Simulation summary

compound & space group & case & method & median free path (heat carriers) [nm] & median speed (heat carriers) [km/s] & median lifetime (heat carriers) [ps] \\
\hline
B2 caesium bromide & - & temperature: 300 K & r²SCAN+rVV10 & 10 & 1.5 & 7.4 \\
tetragonal Al$_2$NiS$_4$ & No. 91 & temperature: 600 K & r2SCAN meta-GGA & 69 & 4.2 & 14 \\